DFT results

TlSbSe₂ (No. 123) by r²SCAN+rVV10 → theoretical E_g 0.00 eV [observed: TlSbSe2 (monoclinic, P21): band gap = 0.82 eV (single crystal)]
sodium lithium molybdenum oxide (NaLi₃MoO₅) (No. 2) by r²SCAN → magnetic moment per atom 0.00 μB per atom
potassium indium arsenide (K₃InAs₂) (No. 72) by r²SCAN → mass density 3.13 g/cc, ΔE vs. competing phases -25 meV per atom, E_coh per atom 2.39 eV atom⁻¹
potassium hafnium oxide (K₂Hf₂O₅) (No. 52) by r²SCAN → mean atomic volume 15.0 A^3/atom